Computed values

Q: What does PBE give for silicon at the arsenic position (next to 1 Al and 3 Ga) in orthorhombic AlGa3As4 (space group Amm2) (12.5% Si)?
A: The unit-cell edge length a is 4.068 Å, the b lattice parameter is 8.142 Å, the lattice parameter c is 11.51 Å, the average distance from the impurity site to the 4 nearest atoms is 2.434 Å and the relative change in volume per atom is -0.259 %.

Q: What does PET-OMat-S (machine-learned potential) give for tetragonal Nb2TaC3 (space group I4/mmm)?
A: The ΔEf is -0.57 eV/atom.

Task: estimate the HSE06@PBE result for tantalum at the niobium position in cubic BiNbK2O6 (space group Fm-3m) (1 in 4) (remark: doubtful).
Answer: calculated largest energy gap near the Fermi level 1.736 eV

Q: What does MACE-MPA-0 (machine-learned potential) give for tetragonal RuCoSi4 (space group P4/mmm)?
A: The highest Γ-point phonon frequency of the simulation cell is 399.3 cm-1.

Q: What does PBE give for hexagonal InNbTiC (space group P-6m2)?
A: The ΔEf is -0.62 eV/atom.

Task: estimate the RPBE result for tantalum at the vanadium position in MgCu2-type V2Zr (1 in 16) (remark: doubtful).
Answer: electronic DOS in a window of about ±0.4 eV centered on the Fermi energy 1.791 states/eV per atom

Task: estimate the PW91 result for aluminum at the silicon position (site 3 of 6) in trigonal Si6Ge5Sn (space group P3m1) (16.7% Al).
Answer: electronic DOS in a window of about ±0.4 eV centered on the Fermi energy 0.147 states/eV per atom

Q: What does PET-OMAD-S (machine-learned potential) give for rhombohedral Al2PAs (space group R3m) (remark: without LO-TO splitting)?
A: The top zone-centre optical mode is 437 cm-1.

Task: estimate the PET-OMat-S+D3(BJ) (machine-learned potential) result for a 2D slab of orthorhombic GaTeCl (space group Pnnm) (3 layers).
Answer: cleavage energy 0.26 J/m²

Q: What does PBE give for a (1 0 0)-oriented orthorhombic PtTiSi2 surface (space group Pmn2_1) (4.0 Å film)?
A: The electronic DOS in a window of about ±0.2 eV centered on the Fermi energy is 0.574 states/eV per atom.

Task: estimate the PBE result for orthorhombic NiPtFe2 (space group Pmmm).
Answer: average volume per atom 12.7 Å^3/atom

Task: estimate the PBE0@PBE result for trigonal Zn2CdS3 (space group P3m1).
Answer: calculated largest energy gap near the Fermi level 3.126 eV and calculated HOMO-LUMO energy gap ΔEHL 3.126 eV

Task: estimate the LDA result for corundum-type In2O3.
Answer: ΔEf -1.91 eV/atom
In experiments on it, the formation enthalpy is -925.92 kJ/mol (α, 298 K).

Task: estimate the SevenNet-0 (machine-learned potential) result for a (0 0 1)-oriented pyrite-type Bi2Pt surface (6.7 Å film).
Answer: surface energy γ 0.42 J/m²

Task: estimate the PBE result for a neutral arsenic-on-antimony antisite defect in rhombohedral In2AsSb (space group R-3m) (28-atom cell).
Answer: mean outward NN displacement Δr around the defect -0.153 Å and maximum atomic displacement in the host lattice 0.156 Å

Q: What does PW91 give for rhombohedral GaIn2ScO6 (space group R3)?
A: The ΔE_mix vs. R3 ScIn3O6 and R3 ScGa3O6 is 14.44 meV per atom.

Q: What does PBEsol give for a thin film exposing the (0001) face of SiO2 (about 9 Å thick, with S for the outermost O)?
A: The E_vac − E_VBM is 7.14 eV.

Task: estimate the PBE result for orthorhombic VIr2RuO8 (space group Cmm2).
Answer: unit-cell edge length a 6.400 Å, b lattice parameter 6.417 Å and lattice parameter c 6.201 Å

Task: estimate the PBE+D3(BJ) result for neutral lithium in an interstitial position in rhombohedral Bi2Te3 (space group R-3m) (under +1% of biaxial strain in the (0001) plane, 35-atom cell).
Answer: maximum atomic displacement in the host lattice 0.198 Å

Task: estimate the LDA result for the (11-20) surface of CdHgSTe (space group R3m) (4.4 Å film).
Answer: EA 3.91 eV

Task: estimate the PET-OMat-S (machine-learned potential) result for a neutral silicon-on-tungsten antisite defect in orthorhombic Mo2WSi6 (space group C222) (36-atom cell, from the pure elements).
Answer: E_f 4.18 eV

Task: estimate the PBE result for the (110) surface of Pb2SeS (space group P4/mmm) (6.1 Å film).
Answer: E_vac − E_VBM 4.45 eV

Q: What does PBEsol give for Br substituting for O (2-fold site) in K3NaCr2O8 (space group P-3m1) (4.17% Br)?
A: The unit-cell edge length a is 5.840 Å, the lattice parameter c is 7.733 Å, the mean separation between the doped site and its nearest neighbour (NN) is 2.275 Å and the relative change in volume per atom is 3.937 %.

Task: estimate the LDA result for a (1 1 0)-oriented CsCl-type RhMn surface (12.5 Å film).
Answer: work function 5.01 eV